DFT results

bare MgO(100), reaction MgCl2(CH3CN)2* + 2 H* (on O) → Mg vacancy holding 2 H + MgCl2(CH3CN)2(g) at a top Mg atom (originally bonded to 5 O), 1.41 nm² cell; RPBE//r2SCAN+rVV10 (remark: not checked against measurements; a state may be metastable); desorption energy (E_des) of the etch product 0.53 eV
HfF4(100) with an extra HfF4 formula unit, reaction Hf(Me2amd)2* + 2 F* → HfF2(Me2amd)2(g) (Me2amd = N,N'-dimethylacetamidinate) at the added Hf atom (originally bonded to 6 F), 1.52 nm² cell; HSE06-D3(BJ)//r2SCAN+rVV10 (remark: not checked against measurements); desorption energy (E_des) of the etch product 3.01 eV
ScF3(100) at its fivefold site, reaction Sc(THF)2* + 3 F* → Sc vacancy + ScF3(THF)2(g) at a top Sc atom (originally bonded to 5 F), 1.62 nm² cell; RPBE//r2SCAN+rVV10 (remark: not checked against measurements; a state may be metastable; includes a rearrangement of the surface; the vacancy's form may be peculiar to r2SCAN+rVV10); desorption energy (E_des) of the etch product 2.29 eV
fluorinated m-HfO2(-111) with 18.3 F/nm², reaction Hf(SCH3)* + 3 F* → Hf vacancy + HfF3(SCH3)(g) at a top Hf atom (originally bonded to 6 F; already out on the surface, 6.3 Å from its lattice site), in a rebuilt form of the surface, 1.31 nm² cell; r2SCAN+rVV10 (remark: not checked against measurements; the surface has many rebuilt forms, and lower ones may exist; the surface is metastable, as it has a lower form); desorption energy (E_des) of the etch product 2.68 eV
MnCl2 (10-14), reaction Mn(PF3)2* + 2 Cl* → Mn vacancy + MnCl2(PF3)2(g) at a top Mn atom (originally bonded to 5 Cl), 1.58 nm² cell; ωB97M-V//r2SCAN+rVV10 (remark: not checked against measurements; a state may be metastable); desorption energy (E_des) of the etch product 2.47 eV
NiCl2(10-14) with an extra NiCl2 formula unit, reaction Ni(C2H5)* + Cl* → NiCl(C2H5)(g) at the added Ni atom (originally bonded to 4 Cl), 1.44 nm² cell; RPBE//r2SCAN+rVV10 (remark: not checked against measurements; another spin state is close in energy); desorption energy (E_des) of the etch product 0.75 eV
F-terminated bixbyite Y2O3(111) (3.1 F nm⁻²), reaction Y(HCOO)3* → Y vacancy + Y(HCOO)3(g) at a top Y atom (originally bonded to 3 O and 3 F), 1.94 nm² cell; rev-vdW-DF2//r2SCAN+rVV10 (remark: not checked against measurements; a state may be metastable); desorption energy (E_des) of the etch product 6.82 eV
β-ZrF4(100) with one additional formula unit of ZrF4, reaction Zr(NH2)4* → Zr(NH2)4(g) at the added Zr atom (originally bonded to 6 F), 1.54 nm² cell; HSE06-D3(BJ)//r2SCAN+rVV10 (remark: not checked against measurements; a state may be metastable); desorption energy (E_des) of the etch product 3.59 eV
fluorinated rutile SnO2(110) surface with F coverage of 9.3 nm⁻², reaction Sn(acnac)* + 3 F* → Sn vacancy + SnF3(acnac)(g) (acnac = 4-iminopent-2-en-2-olate) at a top Sn atom (originally bonded to 5 O and 1 F), 1.29 nm² cell; r2SCAN+rVV10 (remark: not checked against measurements; a state may be metastable; sensitive to the slab's thickness); desorption energy (E_des) of the etch product 5.24 eV
AlF3/α-AlF3(01-12) with one AlF3 unit added, reaction Al(dmae)2* + F* → AlF(dmae)2(g) (dmae = 2-dimethylaminoethoxide) at the added Al atom (originally bonded to 5 F), 1.92 nm² cell; r2SCAN+rVV10 (remark: not checked against measurements); desorption energy (E_des) of the etch product 4.07 eV
fluorinated α-Al2O3(0001), with 15.3 F per nm², reaction Al(CH3COO)2* + F* → Al vacancy + AlF(CH3COO)2(g) at a top Al atom (originally bonded to 3 O and 3 F), 1.37 nm² cell; ωB97M-V//r2SCAN+rVV10 (remark: not checked against measurements); desorption energy (E_des) of the etch product 3.06 eV
HfOF2 in amorphous form, reaction Hf(PMe3)2* + 4 F* → Hf vacancy + HfF4(PMe3)2(g) at a top Hf atom (originally bonded to 6 F), 1.39 nm² cell; rev-vdW-DF2//r2SCAN+rVV10 (remark: not checked against measurements; a state may be metastable; one site of one small amorphous model); desorption energy (E_des) of the etch product 2.72 eV
exposed (100) plane of delta-phase ZnCl2, reaction ZnI2* → Zn vacancy + ZnI2(g) at a top Zn atom (originally bonded to 4 Cl), 1.82 nm² cell; rev-vdW-DF2//r2SCAN+rVV10 (remark: not checked against measurements); desorption energy (E_des) of the etch product 2.15 eV
hexacoordinate site on the (01-12) face of GaF3, reaction GaBr* + 2 F* → Ga vacancy + GaF2Br(g) at a top Ga atom (originally bonded to 6 F), 2.01 nm² cell; HSE06-D3(BJ)//r2SCAN+rVV10 (remark: not checked against measurements); desorption energy (E_des) of the etch product 3.93 eV
LaCl3 (10-10), reaction La(OiPr)* + 2 Cl* → La vacancy + LaCl2(OiPr)(g) at a top La atom (originally bonded to 8 Cl), 1.96 nm² cell; HSE06-D3(BJ)//r2SCAN+rVV10 (remark: not checked against measurements); desorption energy (E_des) of the etch product 5.10 eV
CdF2 (111), reaction Cd(Me2amd)* + F* → Cd vacancy + CdF(Me2amd)(g) (Me2amd = N,N'-dimethylacetamidinate) at a top Cd atom (originally bonded to 7 F), 1.50 nm² cell; RPBE//r2SCAN+rVV10 (remark: not checked against measurements; a state may be metastable); desorption energy (E_des) of the etch product 1.38 eV